Simulation summary

* Rb2Sr2IrO6 in C2/m, #12: DFT-r2SCAN occupation n_4p per Rb atom 5.9, rubidium 4p band centre (filled states only, valence band top at zero) -10.66 eV, occupation n_5d per Ir atom 6.1, iridium 5d band centre (filled states only, valence band top at zero) -4.71 eV, occupation n_2p per O atom 5.1, oxygen 2p band centre (filled states only, valence band top at zero) -2.25 eV
* In5Ga2 in P4/mbm, #127: DFT-r2SCAN mean Bader atomic volume of indium 26.0 Å³, mean Bader atomic volume of gallium 20.9 Å³
* bromobenzeneboronic acid (C6H6BBrO2) in P-1, #2: r²SCAN+rVV10 electron m* at 21° relative to [1−10] 1.3 m_0, electron m* at 11° relative to [110] 2.5 m_0, me* at 12° from c 6.5 m_0
* Sr6In2O in Fm-3m, #225: DFT-r2SCAN L* value 73, CIE 1976 a* coordinate 5, b* -3, metric chroma C*ab 6